First-principles data

Crystal	Symmetry	System	Functional	Remark	Result
hexagonal PPdSm(11-20) surface	P63/mmc	t_film = 6.2 Å	PBEsol	-	mean nearest-neighbour (NN) spacing 2.555 Å; extent of the slab's atomic coordinates along the surface normal 4.279 Å; closest atom–atom distance 2.348 Å
tetragonal GeLaNi(100) surface	P4/nmm	t_film = 4.2 Å	r2SCAN	-	mean nearest-neighbour (NN) spacing 2.433 Å; extent of the slab's atomic coordinates along the surface normal 2.330 Å; closest atom–atom distance 2.371 Å
rhombohedral dimolybdenum carbide(11-20) surface	R-3m	t_film = 8.9 Å	r2SCAN	-	mean nearest-neighbour (NN) spacing 2.060 Å; extent of the slab's atomic coordinates along the surface normal 7.444 Å; closest atom–atom distance 1.985 Å
Cs5AuBr4	I4/mmm	(100) surface, 10.2 Å film	HSE06	-	mean nearest-neighbour (NN) spacing 3.555 Å; extent of the slab's atomic coordinates along the surface normal 7.893 Å; closest atom–atom distance 3.536 Å
TiMnRuSn	F-43m	(110) surface, 8.7 Å film	PBEsol	-	mean nearest-neighbour (NN) spacing 2.524 Å; extent of the slab's atomic coordinates along the surface normal 7.285 Å; closest atom–atom distance 2.335 Å
hexagonal Au2MgY(10-10) surface	P63/mmc	t_film = 8.0 Å	r2SCAN	-	mean nearest-neighbour (NN) spacing 2.777 Å; extent of the slab's atomic coordinates along the surface normal 6.501 Å; closest atom–atom distance 2.679 Å
orthorhombic In3Mg2Y(100) surface	Cmmm	t_film = 9.0 Å	r2SCAN	-	mean nearest-neighbour (NN) spacing 3.143 Å; extent of the slab's atomic coordinates along the surface normal 7.144 Å; closest atom–atom distance 3.083 Å
titanium trialuminide	-	(111)-oriented slab, about 11 Å thick, with platinum in place of the outermost aluminum	PBEsol	-	mean nearest-neighbour (NN) spacing 2.641 Å; out-of-plane distance between the outermost atoms 9.203 Å; nearest-neighbour distance from a substitution site to the rest of the slab 2.583 Å
Fe3Co4	-	(001) film, about 10 Å thick ({100} on the underlying cubic axes), with Pd for the outermost Co	PBEsol	-	mean nearest-neighbour (NN) spacing 2.474 Å; out-of-plane distance between the outermost atoms 9.035 Å; nearest-neighbour distance from a substitution site to the rest of the slab 2.580 Å
hexagonal LiPbYb(11-20) surface	P-6m2	t_film = 9.7 Å	r2SCAN	-	mean nearest-neighbour (NN) spacing 2.903 Å; extent of the slab's atomic coordinates along the surface normal 8.123 Å; closest atom–atom distance 2.753 Å
tetragonal Nb4RhTa3(110) surface	P4/mmm	t_film = 6.9 Å	r2SCAN	-	mean nearest-neighbour (NN) spacing 2.738 Å; extent of the slab's atomic coordinates along the surface normal 4.695 Å; closest atom–atom distance 2.574 Å
In5P4Sb	Cm	(010) surface, 6.4 Å film	HSE06	-	mean nearest-neighbour (NN) spacing 2.562 Å; extent of the slab's atomic coordinates along the surface normal 5.178 Å; closest atom–atom distance 2.509 Å
tetragonal RhSnSr(100) surface	P4/nmm	t_film = 11.2 Å	r2SCAN	-	mean nearest-neighbour (NN) spacing 2.766 Å; extent of the slab's atomic coordinates along the surface normal 9.713 Å; closest atom–atom distance 2.569 Å
rhombohedral Mo4NbTa2Ti(11-20) surface	R-3m	t_film = 4.5 Å	r2SCAN	-	mean nearest-neighbour (NN) spacing 2.627 Å; extent of the slab's atomic coordinates along the surface normal 2.211 Å; closest atom–atom distance 2.607 Å
Sr2CaAg3	P-3m1	(10-10) surface, 13.9 Å film	r2SCAN	-	mean nearest-neighbour (NN) spacing 3.174 Å; extent of the slab's atomic coordinates along the surface normal 12.78 Å; closest atom–atom distance 3.026 Å
monoclinic ordered Ba0.5Ca0.5CO3(010) surface	P21/m	t_film = 10.4 Å	r2SCAN	-	mean nearest-neighbour (NN) spacing 1.520 Å; extent of the slab's atomic coordinates along the surface normal 9.934 Å; closest atom–atom distance 1.261 Å
tetragonal Ni3RuY4(110) surface	P4/mmm	t_film = 9.5 Å	r2SCAN	-	mean nearest-neighbour (NN) spacing 2.746 Å; extent of the slab's atomic coordinates along the surface normal 7.295 Å; closest atom–atom distance 2.678 Å
FePt2Ni	-	(100) film, about 9 Å thick, with Ru for the outermost Fe	PBEsol	-	mean nearest-neighbour (NN) spacing 2.592 Å; out-of-plane distance between the outermost atoms 7.447 Å; nearest-neighbour distance from a substitution site to the rest of the slab 2.615 Å
KBr3	R-3m	(11-20) surface, 10.6 Å film	HSE06	-	mean nearest-neighbour (NN) spacing 2.727 Å; extent of the slab's atomic coordinates along the surface normal 8.204 Å; closest atom–atom distance 2.533 Å
trigonal Hf2InNi4Zn(10-10) surface	P-3m1	t_film = 3.6 Å	r2SCAN	-	mean nearest-neighbour (NN) spacing 2.407 Å; extent of the slab's atomic coordinates along the surface normal 2.423 Å; closest atom–atom distance 2.363 Å
tetragonal Ni3Sn(100) surface	I4/mmm	t_film = 5.6 Å	r2SCAN	-	mean nearest-neighbour (NN) spacing 2.495 Å; extent of the slab's atomic coordinates along the surface normal 4.148 Å; closest atom–atom distance 2.435 Å
monoclinic MoReS4	Pm	free-standing 2D crystal, 2-layer slab	r²SCAN+D3(BJ)	-	mean nearest-neighbour (NN) spacing 2.371 Å; out-of-plane distance between the outermost atoms 9.334 Å; average layer spacing d_avg 6.133 Å
monoclinic Cd2PbSe4Zn(010) surface	Cm	t_film = 10.6 Å	HSE06	-	mean nearest-neighbour (NN) spacing 2.559 Å; extent of the slab's atomic coordinates along the surface normal 9.314 Å; closest atom–atom distance 2.370 Å
Ti2MoC3	Pnma	(001) surface, 13.7 Å film	r2SCAN	-	mean nearest-neighbour (NN) spacing 2.094 Å; extent of the slab's atomic coordinates along the surface normal 12.37 Å; closest atom–atom distance 1.984 Å
ReB2-type tungsten diboride(10-10) surface	P63/mmc	t_film = 5.0 Å	r2SCAN	-	mean nearest-neighbour (NN) spacing 1.811 Å; extent of the slab's atomic coordinates along the surface normal 3.195 Å; closest atom–atom distance 1.606 Å
YSc2N3	Pmmn	(100) surface, 6.5 Å film	r2SCAN	-	mean nearest-neighbour (NN) spacing 2.080 Å; extent of the slab's atomic coordinates along the surface normal 5.035 Å; closest atom–atom distance 2.033 Å
tetragonal Au2Ho(001) surface	I4/mmm	t_film = 4.5 Å	PBEsol	doubtful	mean nearest-neighbour (NN) spacing 3.026 Å; closest atom–atom distance 3.026 Å
hexagonal Pt3Si2Sr(10-10) surface	P63/mmc	t_film = 10.9 Å	r2SCAN	-	mean nearest-neighbour (NN) spacing 2.507 Å; extent of the slab's atomic coordinates along the surface normal 9.513 Å; closest atom–atom distance 2.240 Å
trigonal Mg2MnPd3(10-10) surface	P-3m1	t_film = 3.8 Å	PBEsol	not the ground state	mean nearest-neighbour (NN) spacing 2.547 Å; extent of the slab's atomic coordinates along the surface normal 2.937 Å; closest atom–atom distance 2.463 Å
hexagonal lead telluride(11-20) surface	P63/mmc	t_film = 13.5 Å	r2SCAN	-	mean nearest-neighbour (NN) spacing 3.107 Å; extent of the slab's atomic coordinates along the surface normal 11.59 Å; closest atom–atom distance 3.069 Å
YPtPdIn	-	(110) film, about 12 Å thick, with Ga for the outermost In	PBEsol	-	mean nearest-neighbour (NN) spacing 2.745 Å; out-of-plane distance between the outermost atoms 9.710 Å; nearest-neighbour distance from a substitution site to the rest of the slab 2.631 Å
orthorhombic Bi3Ni(010) surface	Pnma	t_film = 8.2 Å	PBEsol	-	mean nearest-neighbour (NN) spacing 2.568 Å; extent of the slab's atomic coordinates along the surface normal 6.606 Å; closest atom–atom distance 2.455 Å